First-principles data

TlRbCsSb(0 1 0) surface (space group Imm2), 12.4 Å film by TM => theoretical smallest direct gap 0.308 eV
ZnSbI (space group Cmcm), ultrathin sheet, 1 layer by HSE06+D3 => theoretical smallest direct gap 1.425 eV
silver selenide (Ag2Se) (space group Pnma), (1 0 0) slab, 10.5 Å film by HSE06 hybrid DFT (remark: doubtful: the cells may differ in a second way, such as a distortion that only some of them made, so their differences needn't come from the stated change) => theoretical smallest direct gap 1.199 eV; vs observed: bulk Ag2Se (P212121): band gap = 0.07 eV (approximate)
BiLuO4(0 1 0) surface (space group C2/c), 10.9 Å film by PBEsol+D3(BJ) => theoretical smallest direct gap 1.090 eV